At the PET-OMat-S (machine-learned potential) level, ZnPbP2 in Aem2 shows a bulk modulus K of 55 GPa.
At the r2SCAN+rVV10 level, Ti5Pt4Al in P4/mmm shows a volume per atom of 16 Å^3/atom.
According to HSEsol, CuMnO2 in P-1 (+2% biaxial strain in the (001) plane) has a calculated energy band gap of 1.9 eV.
At the r²SCAN level, VMoNi14 in Imm2 shows a unit-cell edge length a of 4.978 Å, a b lattice parameter of 8.064 Å, a c of 8.621 Å, a density of 9.294 g cm⁻³ and a ⟨d_NN⟩ of 2.460 Å.